Computed values

r2SCAN with HSE06 band edges run on AuNi electrode on HfO2 (remark: a learned potential made the glass; doubtful) finished: hole barrier = 3.26 eV
r2SCAN+rVV10 with HSE06 band edges run on vertical PtTeSe/PbI2 heterostructure of monolayers finished: electron barrier from the lower sheet into the upper = -0.220 eV
r2SCAN+rVV10 run on CaO(100)/ZrGeO4(001) finished: work of separation = 1.17 J/m², shortest distance across = 2.30 Å, interface dipole = -2.40 eV
HSE06 + spin-orbit coupling run on InAsP (93.75% P)/InGaAs (43.75% In) interface grown on InP(001) finished: electron barrier from the first layer into the second = -0.272 eV, hole barrier from the first layer into the second = -0.410 eV, theoretical first layer's gap = 1.31 eV, theoretical second layer's gap = 0.627 eV